Computed values

When Ir_3 on clean InP(110) (lowest form found, including any reaction with the surface) is calculated with r²SCAN+rVV10 (remark: this method missed its lab check; an atom lies within the surface; it reacts with the surface, and a lower structure may well be missing), the −E_form per atom of the adsorbed cluster, relative to isolated adatoms (positive = stable) is 0.63 eV and the formation energy per atom with respect to bulk metal is 0.61 eV.

We ran PBEsol on Pd_2 on clean rutile TiO₂(110) (lowest form found, unreacted with the surface) (remark: the same calculation in r2SCAN+rVV10 missed its lab check; depends on the slab's thickness) and found that its −E_form per atom of the adsorbed cluster, relative to isolated adatoms (positive = stable) is 0.42 eV, its energy cost of splitting off one atom as an isolated adatom is 0.85 eV, its formation energy per atom with respect to bulk metal is 2.16 eV and its cohesive energy per atom of the adsorbed cluster, including its bonding to the surface, vs. free atoms (positive = bound) is 2.28 eV.

We ran PBEsol on a 3-atom Sn cluster on α-cristobalite SiO2(101) with 2.4 OSiMe3 and 2.4 OH per nm² (lowest form found, unreacted with the surface) (remark: the same calculation in r2SCAN+rVV10 missed its lab check; an atom lies within the surface; may include a change of the surface itself; includes the cost of raising sunken adatoms to the surface; a cluster changed between flat and heaped in this method; the flat form isn't level) and found that its −E_form per atom of the adsorbed cluster, relative to isolated adatoms (positive = stable) is 1.55 eV and its energy cost of splitting off one atom as an isolated adatom is 2.60 eV.

We ran RPBE on Ni_3/θ-TaN(0001):NH (1 ML, on the next N sites) (lowest form found, unreacted with the surface) (remark: the same calculation in r2SCAN+rVV10 missed its lab check; rests on an intact structure that is metastable against reacting with the surface; an idealized termination) and found that its −E_form per atom of the adsorbed cluster, relative to isolated adatoms (positive = stable) is 0.65 eV, its formation energy per atom with respect to bulk metal is 1.76 eV and its cohesive energy per atom of the adsorbed cluster, including its bonding to the surface, vs. free atoms (positive = bound) is 2.38 eV.

When Mn3 cluster adsorbed on the bare WC(0001) surface with W termination (lowest form found, unreacted with the surface) is calculated with r²SCAN+rVV10 (remark: this method missed its lab check), the −E_form per atom of the adsorbed cluster, relative to isolated adatoms (positive = stable) is 0.28 eV, the energy cost of splitting off one atom as an isolated adatom is 0.67 eV and the cohesive energy per atom of the adsorbed cluster, including its bonding to the surface, vs. free atoms (positive = bound) is 3.34 eV.

When a 3-atom Ir cluster on Si(111), with one CH3 on each top Si atom (lowest form found, unreacted with the surface) is calculated with r²SCAN+rVV10 (remark: this method missed its lab check; may include a change of the surface itself; an atom lies within the surface; includes the cost of raising sunken adatoms to the surface; rests on an intact structure that is metastable against reacting with the surface), the −E_form per atom of the adsorbed cluster, relative to isolated adatoms (positive = stable) is -2.48 eV.

When Sn_2 supported on non-terminated Ge(100) with a p(2×2) buckled-dimer structure (lowest form found, unreacted with the surface) is calculated with r²SCAN+rVV10 (remark: this method missed its lab check), the −E_form per atom of the adsorbed cluster, relative to isolated adatoms (positive = stable) is 0.34 eV, the energy cost of splitting off one atom as an isolated adatom is 0.68 eV and the cohesive energy per atom of the adsorbed cluster, including its bonding to the surface, vs. free atoms (positive = bound) is 3.53 eV.

We ran r²SCAN+rVV10 on a 2-atom Zn cluster on bare TiC(100) (lowest form found, unreacted with the surface) (remark: this method missed its lab check) and found that its −E_form per atom of the adsorbed cluster, relative to isolated adatoms (positive = stable) is 0.53 eV, its energy cost of splitting off one atom as an isolated adatom is 1.07 eV, its formation energy per atom with respect to bulk metal is 0.73 eV and its cohesive energy per atom of the adsorbed cluster, including its bonding to the surface, vs. free atoms (positive = bound) is 0.96 eV.

We ran rev-vdW-DF2 on Mn_5 on clean GaN(101̄0) (lowest form found, unreacted with the surface) (remark: the same calculation in r2SCAN+rVV10 missed its lab check; the intact adatom is only metastable) and found that its −E_form per atom of the adsorbed cluster, relative to isolated adatoms (positive = stable) is 0.49 eV and its energy cost of splitting off one atom as an isolated adatom is 0.94 eV.

We ran RPBE on In cluster with 4 atoms on Ag(111) (lowest form found, unreacted with the surface) (remark: the same calculation in r2SCAN+rVV10 missed its lab check; a larger cell may hold a lower, longer shape) and found that its −E_form per atom of the adsorbed cluster, relative to isolated adatoms (positive = stable) is 0.18 eV, its energy cost of splitting off one atom as an isolated adatom is 0.31 eV, its cohesive energy per atom of the adsorbed cluster, including its bonding to the surface, vs. free atoms (positive = bound) is 1.89 eV and its fragmentation energy into adsorbed clusters of 2 and 2 atoms is 0.47 eV.

When a 2-atom Sb cluster on bare MgO(100) (lowest form found, unreacted with the surface) is calculated with PBEsol (remark: the same calculation in r2SCAN+rVV10 missed its lab check; the flat form isn't level), the −E_form per atom of the adsorbed cluster, relative to isolated adatoms (positive = stable) is 1.26 eV, the energy cost of splitting off one atom as an isolated adatom is 2.51 eV and the cohesive energy per atom of the adsorbed cluster, including its bonding to the surface, vs. free atoms (positive = bound) is 2.02 eV.

When antimony cluster (n = 4) on a monolayer MoTe₂ support (lowest form found, unreacted with the surface) is calculated with r²SCAN+rVV10 (remark: this method missed its lab check), the −E_form per atom of the adsorbed cluster, relative to isolated adatoms (positive = stable) is 2.01 eV, the energy cost of splitting off one atom as an isolated adatom is 3.35 eV, the cohesive energy per atom of the adsorbed cluster, including its bonding to the surface, vs. free atoms (positive = bound) is 2.41 eV and the fragmentation energy into adsorbed clusters of 2 and 2 atoms is 3.23 eV.